DFT results

wurtzite GaN [P63mc], interstitial Rh, charge +2, spin 1/2, about Cs symmetry, nucleus: Ga with 4 N at 1.93 to 2.01 Å, 4.14 Å from the atom with the most spin, mean of 2 alike; PBEsol on HSE06 geometries (remark: the isotropic part lacks core polarization); ⁶⁹Ga isotropic hyperfine coupling 32.0 MHz; anisotropic part (A∥ − a_iso)/2 of the ⁶⁹Ga hyperfine interaction 2.17 MHz